Simulation summary

GaSiTe [#166]; optB86b-vdW; net moment 0.00 μB per atom
ordered Sb2Se2.25S0.75 [#2]; r2SCAN+rVV10; energy of formation -0.29 eV per atom
Li2Pd2H3 [Cmmm], (100) surface; DFT-r2SCAN; work function 3.07 eV
SnGe7Te8 [R3m]; r2SCAN+rVV10 with the gap of HSE06, with independent particles; film's extinction coefficient k at 193 nm 2.26; film's refractive index n at 193 nm 1.13
BaPbAl4O8 [#4]; DFT-HSE06; lattice thermal conductivity along a at 300 K by the Boltzmann equation in HSE06 1.92 W/(m K); lattice thermal conductivity along b at 300 K by the Boltzmann equation in HSE06 1.50 W/(m K); lattice thermal conductivity along c at 300 K by the Boltzmann equation in HSE06 1.59 W/(m K); free path beyond which half of the heat is carried at 300 K by the Boltzmann equation in HSE06 1.8 nm; mean lattice thermal conductivity with one isotope of each element at 300 K by the Boltzmann equation in HSE06 1.67 W/(m K); share of the heat-carrying phonons' scattering that is by four-phonon collisions at 300 K by the Boltzmann equation in HSE06 15.4 %
Mg3Cd5SbN [#99]; DFT-r2SCAN; net moment 0.00 μB per atom
LaNiBi [#216], (100) facet, non-spin-polarized; DFT-r2SCAN; ionization potential 3.45 eV
NbSbO5 [#5], temperature: 300; Boltzmann equation in PET-MAD, on a structure that the potential relaxed and DFT didn't; share of the lattice thermal conductivity that is tunnelling between modes at 300 K by the Boltzmann equation in a learned potential 3.00 %; share of the heat-carrying phonons' scattering that is by four-phonon collisions at 300 K by the Boltzmann equation in a learned potential 3.0 %; free path beyond which half of the heat is carried at 300 K by the Boltzmann equation in a learned potential 46.7 nm; lattice thermal conductivity along a at 300 K by the Boltzmann equation in a learned potential 8.55 W/(m K); lattice thermal conductivity along b at 300 K by the Boltzmann equation in a learned potential 11.07 W/(m K); lattice thermal conductivity along c at 300 K by the Boltzmann equation in a learned potential 12.62 W/(m K)
AlBN2 [P2]; DFT-r2SCAN; electronic permittivity 4.26; lowest optical vibration at Γ 57 cm⁻¹; highest vibration at Γ, with the longitudinal shift 1588 cm⁻¹; mean frequency of the polar vibrations 149 cm⁻¹
MgCd2ZnSb4 [Pc], temperature: 300; DFT-r2SCAN; lattice thermal conductivity in its best direction at 300 K by the Boltzmann equation in r2SCAN 1.27 W/(m K); mean lattice thermal conductivity with one isotope of each element at 300 K by the Boltzmann equation in r2SCAN 1.10 W/(m K); share of the heat-carrying phonons' scattering that is by four-phonon collisions at 300 K by the Boltzmann equation in r2SCAN 12.0 %; free path beyond which half of the heat is carried at 300 K by the Boltzmann equation in r2SCAN 74.0 nm; lattice thermal conductivity along a at 300 K by the Boltzmann equation in r2SCAN 1.02 W/(m K); lattice thermal conductivity along b at 300 K by the Boltzmann equation in r2SCAN 1.02 W/(m K)
KCu2ScB2S6 [#147]; DFT-HSE06; volume 22.1 Å³ per atom
Cu3Hg2Ga3Ge4Te16 [#81]; DFT-r2SCAN; shear modulus 17 GPa; Young's modulus 44 GPa
Mg3BeS4 [#31]; DFT-HSE06; lattice thermal conductivity along a at 300 K by the Boltzmann equation in HSE06 18.43 W/(m K); lattice thermal conductivity along b at 300 K by the Boltzmann equation in HSE06 17.38 W/(m K); lattice thermal conductivity along c at 300 K by the Boltzmann equation in HSE06 19.78 W/(m K); free path beyond which half of the heat is carried at 300 K by the Boltzmann equation in HSE06 99.2 nm; mean lattice thermal conductivity with one isotope of each element at 300 K by the Boltzmann equation in HSE06 19.21 W/(m K); share of the heat-carrying phonons' scattering that is by four-phonon collisions at 300 K by the Boltzmann equation in HSE06 8.6 %
CsSr2I5 [#140]; DFT-HSE06; computed band gap 4.48 eV
Ba2Mn3GaGeAs3 [#1], (11-2) facet; DFT-r2SCAN; surface energy 0.59 J/m²
SiC [#156], (11-21) facet; DFT-r2SCAN (remark: may be polar); surface energy 3.19 J/m² [observed: SiC (phase not stated): mean surface energy 2.8 J/m² (ceramic)]